DFT results

Formula  System  Functional  Remark  (+7/+6) charge transition level above the a-In2O3 VBM [eV]
O-site N near the a-HfO2/a-In2O3 interface  at a depth of 2.3 Å in amorphous In2O3 from interface 1  r2SCAN meta-GGA  one site in one model; a metastable level in HSE06; the glass itself may hold the carrier; includes a wider rearrangement of the stack; an unsure charge correction; its depth differs with its charge; the same calculation in HSE06 missed its lab check  0.34